Computed values

Within PBEsol, AlCuCo2 (space group #69) (remark: doubtful: it relaxed to a cell whose proportions differ from the given one's by over 8%) is found to have a volume of 11.2 Å³ per atom. CoSr2I6 (space group C2/m) was studied in M08-SO, where its magnetization M equals 0.33 μ_B/atom. Cu5Co4 (space group #139) (with the lattice vectors of Co4Pt5) was studied in PBEsol, where its magnetization M equals 0.79 μ_B/atom. L12 NiPt3 (space group #221) (shear strain of +2.25% between the [110] and [001] directions) was studied in PBEsol, where its magnetization M equals 0.31 μ_B/atom.